Crystal; Space group; System; lab value; Theory; Result
α-Ti; P63/mmc; Hf substituting for Ti, under +1.6% of biaxial strain in the (0001) plane, 1 in 36; -; WC; density of electronic states g(E) within roughly 0.4 eV on either side of the Fermi level 1.207 states/eV per atom
Hf3CN2; P-3m1; O substituting for N (ON), 1 in every 8 substituted; -; GGA-PBE; density of electronic states g(E) within roughly 0.4 eV on either side of the Fermi level 0.263 states/eV per atom
LaRu2P2; I4/mmm; Ag substituting for Ru (AgRu), doped with 25% silver; -; r²SCAN; density of electronic states g(E) within roughly 0.4 eV on either side of the Fermi level 0.631 states/eV per atom
ZrInC2; P2/m; -; -; GGA-PBEsol; density of electronic states g(E) within roughly 0.4 eV on either side of the Fermi level 0.458 states/eV per atom
gold; Fm-3m; -; shear modulus = 28.2 GPa (polycrystal), C44 = 42 GPa (fcc); GGA-PBEsol; "density of electronic states g(E) within roughly 0.4 eV on either side of the Fermi level 0.304 states/eV per atom; Voigt–Reuss–Hill shear modulus 24.27 GPa; single-crystal elastic constant C44 35.32 GPa"
Ag5Pb2O6; P-31m; neutral vacancy on the Ag sublattice (VAg) (6-fold site), supercell of 26 atoms; -; GGA-PBE; density of electronic states g(E) within roughly 0.4 eV on either side of the Fermi level 0.095 states/eV per atom
BaMnGe; P4/nmm; Ca substituting for Ba (CaBa), doped with 25% calcium; -; GGA-PBE; "density of electronic states g(E) within roughly 0.4 eV on either side of the Fermi level 0.782 states/eV per atom; spin polarisation near the Fermi level -29.98 %; total magnetization of the cell 9.236 μ_B; maximum site-projected spin moment 2.392 μ_B"
TaWMo2N4; P3m1; -; -; GGA-PBEsol; density of electronic states g(E) within roughly 0.4 eV on either side of the Fermi level 0.319 states/eV per atom
Sr2TiFeO6; P4/mmm; In substituting for Ti (InTi), 1 in every 4 substituted; -; GGA-PBEsol; "density of electronic states g(E) within roughly 0.4 eV on either side of the Fermi level 0.119 states/eV per atom; spin polarisation near the Fermi level -32.32 %; total magnetization of the cell 13.93 μ_B; maximum site-projected spin moment 2.559 μ_B"
TiNbCN; P-1; neutral antisite Ti on the Nb sublattice (TiNb), supercell of 32 atoms; -; r²SCAN+SOC; density of electronic states g(E) within roughly 0.4 eV on either side of the Fermi level 0.339 states/eV per atom
B2 CoFe; -; neutral vacancy on the Fe sublattice (VFe), supercell of 32 atoms; -; GGA-PBE; "density of electronic states g(E) within roughly 0.4 eV on either side of the Fermi level 0.562 states/eV per atom; spin polarisation near the Fermi level -47.08 %; total magnetization of the cell 69.65 μ_B; maximum site-projected spin moment 2.840 μ_B"
NbWSSe3; P3m1; neutral native S interstitial (S_i), supercell of 24 atoms; -; rVV10; density of electronic states g(E) within roughly 0.4 eV on either side of the Fermi level 0.297 states/eV per atom